Crystal & Symmetry & Case & Method & Remark & Result \\
\hline
α-quartz SiO$_2$ & - & Ge$_{Si}$-C$_{Si}$, net spin 1 μB at charge -1 and 0 μB at charge -2 & r2SCAN & one charge is never the lowest (negative U); the same atoms are lower as another defect; such values missed their lab check & Franck–Condon shift d$_{FC}$ in charge state -1, from the geometry of charge state -2 1.72 eV; S$_{HR}$ in charge state -1, from the geometry of charge state -2 54; energy of the effective phonon mode at charge -1, 1D configuration coordinate for the -1/-2 transition 27 meV; Franck–Condon shift d$_{FC}$ in charge state -2, from the geometry of charge state -1 1.80 eV; S$_{HR}$ in charge state -2, from the geometry of charge state -1 59; energy of the effective phonon mode at charge -2, 1D configuration coordinate for the -1/-2 transition 26 meV \\
(0001)-oriented wurtzite-phase ZnO, surface-hydroxylated to 5.6 bridging OH groups/nm² & - & N atom (bonded to 2 C and Hf; one of 2 alike) of intact adsorbed Hf(NMe2)4, coverage 0.92 per nm² & HSE06 ΔSCF on r2SCAN+rVV10 geometries & its lab check passed, but had no case like this; the slab has an unscreened polarization field; the slab's own field lowers the top's lines by roughly 0.2 eV against the substrate's; a bond of the surface opens & E$_B$(N 1s) (adsorbate-free surface E$_{vac}$ = 0, calibrated to one experimental line) 400.27 eV \\
Si2N2O & Cmc21 & sinoite structure, axes c < b < a, in tension along [001], other stresses relaxed & PBEsol & not checked against measurements & ε$_{eng}$ at peak tensile stress 21 % \\
In-Ga-Zn oxide (amorphous, 3:2:1 metal atomic ratio) & - & O atom (bonded to 2 In and 1 Ga; 3.13 Å from the defect) at interstitial H (charge -1; as H on metal; nearest metals In at 1.8 Å, Ga at 2.4 Å, Ga at 2.9 Å, In at 2.9 Å and Zn at 3.0 Å) & HSE06 on r2SCAN geometries & such values missed their lab check; a learned potential made the glass; usually not the lowest form at this charge & ¹⁷O quadrupole coupling C_Q (eQV_zz/h) 5.72 MHz \\
(100)-oriented Si$_{0.5}$Ge$_{0.5}$ with a 2×1 surface whose dimer atoms each carry one Cl & - & etch step (*Ge)GeCl3 + HCl(g) → *GeH + GeCl4(g) (HCl breaking the last Ge-Ge back bond; once the site has reacted with 2 Cl2), at the Ge that starts bonded to Cl at 2.17, Cl at 2.17, Cl at 2.18 and Ge at 2.57 Å, whose 2.57 Å bond breaks, 1.22 nm² cell & r2SCAN+rVV10 & includes the strain of a crowded layer; its k-points omit Γ, so the gap may be too wide; one random arrangement of the alloy & E$_{HOMO}$ (slab, before reaction, vs. vacuum) -6.58 eV; pre-reaction lowest unoccupied energy level of the slab with respect to vacuum -5.01 eV \\
monoclinic ZrO$_2$ & - & Y$_{Zr}$-Ta$_{Zr}$, in its lowest form at each charge & HSEsol & not checked against measurements & lowest eigenvalue of the elastic dipole tensor in charge state 0 (positive for lattice expansion) 0.3 eV; P$_2$ (q = 0), elastic dipole tensor eigenvalue with P$_1$ ≤ P$_2$ ≤ P$_3$ (positive for expansion) 2.4 eV; highest principal component of the elastic dipole tensor, P$_{max}$ (charge state 0, positive for expansion of the host) 5.3 eV \\
(0001)-oriented α-Al$_2$O$_3$ with its surface hydroxylated to 15.3 bridging OH per nm² & - & O atom (in C4H10AlO; bonded to C and Al; accepting an H bond from O) of the adsorbed product of the step O-H* + AlMe2(OiPr) → O-AlMe(OiPr)* + CH4, coverage 0.73 per nm² & PBEsol ΔSCF on r2SCAN+rVV10 geometries & not checked against measurements; the product may have lower forms & O 1s XPS chemical shift vs. the O atom bonded to C and Al in gas-phase dimethylaluminium isopropoxide (DMAI) -2.12 eV \\
Al–Cl bond scission in Al(Me-amd)Cl$_2$* yielding Al(Me-amd)Cl* + Cl* on the Al/Ru termination of RuAl(110) & - & Me-amd: N,N'-dimethylacetamidinate & rev-vdW-DF2 & this method puts whole depositions too far uphill & ΔE$_r$ (each adsorbed species calculated separately) -0.03 eV \\
the aqueous cleavage of the Si-O bond of Si(OSiH3)F2-OSiH3 (a cluster model of SiO2) by F⁻ & - & 6 further explicit waters, etchant at 1 mol/L, associative path & ωB97M-V/SMD//B3LYP-D4 & this method missed its lab check & reactant-complex free energy at 25 °C, referenced to the free reactants 11.4 kJ mol⁻¹; Gibbs free energy at 25 °C of adduct intermediate Int1 referenced to the infinitely separated reactants -18.1 kJ mol⁻¹; Gibbs free energy of TS2 (Si–O bond formation) relative to the separated reactants at 25 °C 8.6 kJ mol⁻¹; second-intermediate free energy referenced to the free reactants (adduct, 25 °C) -6.0 kJ mol⁻¹; ΔG‡ of TS3 (step with 2 H transfers) with respect to the separated reactants at 25 °C 26.7 kJ mol⁻¹; G(INT3, adduct) − G(separated reactants) at 25 °C 16.3 kJ mol⁻¹ \\
titanium aluminum carbide Ti$_2$AlC & P6$_3$/mmc & bound P–vacancy pair, with the vacancy on the C site,, P next to 6 Ti & r2SCAN & not checked against measurements & binding energy of interstitial phosphorus to the vacancy excluding ZPE (positive for attraction) 1.75 eV; interstitial P–vacancy binding energy including zero-point energy (positive = attractive) 1.72 eV \\
diamond-cubic Ge & Fd$\bar{3}$m & Ag$_{Ge}$ defect, at the measured lattice, charge -2, spin 1/2, about Cs symmetry, nucleus: Ge with 4 Ge at 2.44 to 2.45 Å, 3.99 Å from the atom with the most spin, mean of 3 alike & PBEsol on HSE06 geometries & probably depends on the cell's size; sensitive to the k-mesh; the isotropic part lacks core polarization & isotropic hyperfine coupling A$_{iso}$ of the ⁷³Ge nucleus -5.78 MHz; b(⁷³Ge) (hyperfine tensor with A∥ = a + 2b) -1.12 MHz \\
aqueous cleavage of the Si-O bond of Si(OH)2-O in the ring Si(OH)2O(SiH2O)3 (a cluster model of SiO2) by HF2⁻ with NH4⁺ & - & 3 further explicit waters, etchant at 1 mol/L, its parts already together, associative path & ωB97M-V/C-PCM//B3LYP-D4 & this method missed its lab check & activation free energy at 25 °C (largest rise from the reactants or any earlier minimum) 44.9 kJ mol⁻¹; log10 of the reaction rate per bond in 1/s from the Eyring equation at 25 °C with the preassociated etchant complex at 1 M 4.9 \\